DFT results

NpHgCsTe₃ in Cmcm, #63
functional: r2SCAN+rVV10
average electron effective mass: 0.36 mₑ

VCr₄TlS₈ in Cm, #8
functional: r²SCAN
average electron effective mass: 19.00 mₑ

C₂₁H₁₅NO₈ in P1, #1
functional: r2SCAN+rVV10
average electron effective mass: 9.70 mₑ

MnCr2S4 in C2/m
functional: r²SCAN
average electron effective mass: 3.80 mₑ